| crystal | system | functional | remark | absolute IR intensity A per cell (E-field perpendicular to the surface) [km/mol] |
|---|---|---|---|---|
| amorphous SiO2 slab bearing 4.1 OH per square nanometer of surface | band of the rock of CH3 bonded to Si (mixed with the motion of the slab's own bonds; the 3rd highest in wavenumber of 3 such; one mode per cell) at the reacting site after the step O-H* + SiMe3Cl → O-SiMe3* + HCl, lateral cell size 1.5 nm² | DFT (PBEsol) | not checked against measurements; one small patch, and a learned potential made the glass; the product may have lower forms; less sure, as it couples to atoms that were held | 16 |